rearranged form of bare monoclinic HfO2(001), recoil ejection of O from the surface, outward normal impulse on an outermost oxygen atom bound to the surface via 2 hafnium neighbors, 1.06 nm² simulation cell at 0 K
functional: HSE06 on r2SCAN geometries
remark: not checked against measurements
frozen-atom removal energy (to take neutral O far away with every atom frozen): 9.38 eV

Sc-doped wurtzite AlN with Sc on 8.33% of cation sites, Al$_{44}$Sc$_4$N$_{48}$ SQS (one configuration), (0001) film strained biaxially by 0%, homogeneous +P to -P or reverse switching through the layered hexagonal structure
functional: DFT-PBEsol
remark: the same calculation in r2SCAN+rVV10 missed its lab check; real films switch at far lower fields
intrinsic coercive field from the path's steepest slope (forward): 31.8 MV/cm
intrinsic coercive field from the path's steepest slope (backward): 31.8 MV/cm

F dopant at the O site of amorphous Ga-Zn-O with cation ratio Ga:Zn = 5:1, O site, pre-defect bonds to Ga of 1.84/1.92/1.96 Å, E$_F$ = E$_C$, vs. ½F$_2$ and ½O$_2$
functional: DD-PBE0
remark: a learned potential made the glass; not checked against measurements; one site in one model
formation energy (charge +1): 0.61 eV
formation energy (charge -1): 0.50 eV

reaction Mo(C6H6)2(g) + 6 O2(g) → Mo(s) + C6H6(g) + 6 CO2(g) + 3 H2(g)
functional: r2SCAN+rVV10//rev-vdW-DF2
remark: this method missed its lab check, putting depositions too far uphill
electronic reaction energy: -24.61 eV
reaction free energy with each gas at 1 bar (200 °C): -26.68 eV
reaction free energy with each gas at 1 bar (300 °C): -27.05 eV
reaction free energy with each gas at 1 bar (400 °C): -27.42 eV

amorphous phase of InGaZnO$_4$ (270 K/ps quench), Zn atom (bonded to 4 O at 1.89 to 2.12 Å), pristine, quenched model 1
functional: DFT-r2SCAN
remark: such values missed their lab check; a learned potential made the glass
quadrupole coupling C_Q of ⁶⁷Zn: 25.8 MHz
field-gradient asymmetry η: 0.44

4H-SiC (space group P63mc), Zn on Si's site, 4H polytype, charge 0, spin 1, on the hexagonal site of Si, about Cs symmetry, nucleus: Si with 4 C at 1.87 to 1.90 Å, 1.87 Å from the atom with the most spin
functional: DFT-HSE06
remark: the isotropic part lacks core polarization
isotropic ²⁹Si hyperfine coupling a: 11.0 MHz
axial ²⁹Si hyperfine coupling b (A∥ = a + 2b): -0.79 MHz

β-Si$_3$N$_4$(0001) with 6.0 NH$_2$/nm² and 6.0 NH/nm², cell's unreacted N-H bonds (22, held in place) around the step N-H* + SiH3(NiPr2) → N-SiH3* + HNiPr2, A$_{cell}$ = 1.5 nm²
functional: PBEsol Born charges
remark: not checked against measurements; rough, from few k-points
summed infrared intensity of their stretches (before the step, field normal to the surface): 229 km/mol

gaseous ZrCl4(OH2), name: aquatetrachlorozirconium
functional: ωB97M-V//ωB97X-D3(BJ)
remark: not checked against measurements
vertical ionization energy: 11.27 eV
adiabatic ionization energy: 10.17 eV
vertical electron affinity: 0.94 eV
adiabatic electron affinity: 1.53 eV
anion vertical detachment energy: 2.12 eV

hydroxylated α-Al$_2$O$_3$(0001) surface (15.3 bridging OH nm⁻²), reaction O-H* + Si2Cl6 → O-Si(SiCl3)Cl2* + HCl (first ligand exchange; SiCl3 = trichlorosilyl), lateral cell area of 1.37 nm²
functional: transition-state theory on HSE06-D3(BJ)//r2SCAN+rVV10
remark: r2SCAN+rVV10 missed its lab check on barriers
log10 of the rate of crossing the barrier in s⁻¹ (from the gas at 1 Torr, per free site, 100 °C): -1.1
log10 of the rate of crossing the barrier in s⁻¹ (from the gas at 1 Torr, per free site, 200 °C): -0.9
log10 of the rate of crossing the barrier in s⁻¹ (from the gas at 1 Torr, per free site, 300 °C): -0.7
log10 of the rate of crossing the barrier in s⁻¹ (from the gas at 1 Torr, per free site, 400 °C): -0.5

bare Ru(0001), reaction HfCp(NMe2)3 → Hf(C5H5)(NMe2)2* + NMe2* (HfCp(NMe2)3 = (cyclopentadienyl)tris(dimethylamido)hafnium) at a full inhibitor layer of HCOOH (bound by HCOOH → CHO2* + ½ H2; 7.6 per nm²), less one molecule per cell,, 1.57 nm² cell
functional: r2SCAN+rVV10
remark: not checked against measurements; the inhibitors move aside, over an unknown barrier
reaction energy (from the separated reactants to the adsorbed products): -0.91 eV

the reaction Rh(CH3)(PF3)2* → Rh(PF3)2* + CH3* on Rh(211)
functional: rev-vdW-DF2
remark: this method puts whole depositions too far uphill
reaction energy (each species adsorbed separately): -0.73 eV

*SiCl$_4$ → *SiCl$_3$ + *Cl over W(110)
functional: harmonic transition-state theory on rev-vdW-DF2
remark: this method missed its lab check on barriers; the saddle is mainly another motion than the bond's breaking
log10 of the forward rate constant in s⁻¹ (200 °C): 11.7
log10 of the forward rate constant in s⁻¹ (300 °C): 11.8
log10 of the forward rate constant in s⁻¹ (400 °C): 11.9
log10 of the backward rate constant in s⁻¹ (300 °C, per site at unit coverages): -11.3
log10 of the reaction probability per collision from the gas (300 °C): -0.1

SiOCH, modeled as methylated amorphous SiO$_2$ with 2.8 Si-CH$_3$ and 1.4 OH per nm², reaction RuCpEt(CO)2 → Ru(C5H5)Et(CO)* + CO (RuCpEt(CO)2 = dicarbonyl(cyclopentadienyl)(ethyl)ruthenium) at a full inhibitor layer of (dimethylamino)trimethylsilane (bound by SiMe3(NMe2) + H* → SiC3H9* + C2H7N; 0.7 per nm²), surface cell area 1.45 nm², p = 10 Pa
functional: transition-state theory on ωB97M-V//r2SCAN+rVV10
remark: not checked against measurements; an unconfirmed saddle; one patch of a glass that a learned potential made; the separated products may be too high; the slab may have a lower form; with estimated vibrations
log10 of the net rate per site in s⁻¹, ignoring competing reactions (150 °C): -18.1
log10 of the net rate per site in s⁻¹, ignoring competing reactions (250 °C): -14.9
log10 of the net rate per site in s⁻¹, ignoring competing reactions (350 °C): -12.8

gaseous Ni(NMe2), name: (dimethylamido)nickel
functional: PBE0-D3(BJ)//ωB97X-D3(BJ)
remark: not checked against measurements
vertical electron affinity: 0.77 eV

SiO$_2$ on the (0001) and (000-1) surfaces of 4H-SiC, C atom (bonded to 4 Si at 1.85 to 1.90 Å; 3.2 Å from the defect's centre; 1.4 Å into the 4H-SiC from the interface at the Si face (0001) of 4H-SiC) at Si on C's site (charge 0; 1.1 Å into the 4H-SiC from the interface at the Si face (0001) of 4H-SiC) in a stack
functional: HSE06 ΔSCF
remark: atoms' shifts narrowly missed their lab check; one small model of the interface
core-level C 1s binding-energy shift (relative to the same atom without the defect): -0.09 eV

ZrNi$_4$Zn (space group F$\bar{4}$3m, no. 216), DFT-r2SCAN optimised crystal structure
functional: r2SCAN + SOC
ballistic conductance per area (across the (001) plane): 0.433 ×10¹⁵ S/m²
ballistic conductance per area (across the (110) plane): 0.446 ×10¹⁵ S/m²
ballistic conductance per area (across the (111) plane): 0.452 ×10¹⁵ S/m²